Simulation summary

Q: What does r2SCAN with half a core hole give for a hydroxyl's O at interstitial H (charge +1) in amorphous InGaZnO4 quenched at 270 K/ps (remark: such values missed their lab check; a learned potential made the glass; some sites include a lasting rearrangement of the glass)?
A: The onset of the O K-edge absorption (where the cross-section reaches 0.25 Mb, with 1 eV broadening, calibrated to ZnO's measured peak, mean over the 6 sites where it's bonded to 1 In, 1 Ga and 1 Zn) is 533.93 eV, the onset of the O K-edge absorption (where the cross-section reaches 0.25 Mb, with 1 eV broadening, calibrated to ZnO's measured peak, mean over the 6 sites where it's bonded to 1 In and 2 Zn) is 533.50 eV, the centroid of the O K-edge absorption (over 528 to 548 eV, with 1 eV broadening, calibrated to ZnO's measured peak, mean over 36 sites) is 540.10 eV, the centroid of the O K-edge absorption (over 528 to 548 eV, with 1 eV broadening, calibrated to ZnO's measured peak, lowest of 36 sites) is 539.43 eV, the centroid of the O K-edge absorption (over 528 to 548 eV, with 1 eV broadening, calibrated to ZnO's measured peak, highest of 36 sites) is 540.70 eV and the scatter (1σ) of the centroid of the O K-edge absorption (over 36 sites) is 0.30 eV.